First-principles data

Q: What does HSE06 hybrid DFT give for monoclinic Ba2Cu2S3 [C2/m, No. 12]?
A: The cell volume per atom is 23 Å^3/atom.

Task: estimate the Boltzmann equation in r2SCAN result for tetragonal Ag6SiO4(SO4) [I41/amd, No. 141].
Answer: relative coherence contribution to the lattice thermal conductivity at 300 K (BTE, r2SCAN) 29.66 % and mode-averaged phonon linewidth normalized by frequency at 300 K with the r2SCAN meta-GGA 5.5 %